Calculated properties

compound; symmetry; system; theory; remark; result
polonium tetraiodide (PoI4); #2; substitutional S on the I site (2-fold site), 1 in every 24 substituted; r2SCAN+D4; -; "total magnetization of the cell 1 Bohr magnetons; maximum atom-resolved spin moment 0.484 Bohr magnetons"
Pt2SSe5Ti; #156; neutral Pt-site vacancy (next to 6 Se), 36-atom supercell, elemental reference states; r2SCAN; doubtful: it includes the strain energy of another functional's geometry; formation energy 3.43 eV
(001) H4N2Sr surface; #141; 10.9 Å thin film; HSE06; -; surface energy γ 0.36 J m-2
HfPt4S2Se8; #164; -; rVV10; -; N(E) within ~0.4 eV of E_F 0.227 states/eV per atom
N4Ti4V; #87; -; PBEsol; -; formation energy -1.72 eV atom⁻¹
CuMgP; #194; substitutional Ga on the Mg site, 25% Ga-doped; r2SCAN; -; "length of lattice vector a 3.883 angstrom; c-axis length 7.300 angstrom; mean dopant-site bond length (CN = 12) 2.985 angstrom; per-atom volume change ΔV/V_0 2.702 %"
Ir2Ga9; Pc; Zn substituting for Ga (site 4 of 9), 1 in 36; r2SCAN; -; N(E) within ~0.4 eV of E_F 0.205 states/eV per atom
(010) orthorhombic perovskite bismuth indate surface; #33; 5.6 Å thin film; PBEsol; -; surface energy γ 0.63 J m-2